Q: What does HSE06 give for the (100) surface of WCrB (Immm) (4.6 Å film) (remark: doubtful: it includes the strain energy of another functional's geometry)?
A: The surface energy is 4.42 J/m2.